Computed values

Q: What does GGA-PBEsol give for the hcp-Ru Σ7 (0001) twist GB with N at the boundary (0.75 at/nm² of solute) (remark: the same calculation in r2SCAN missed its lab check)?
A: The E_seg at the most stable site (reference: most stable site in bulk Ru, negative = bound) is -1.51 eV.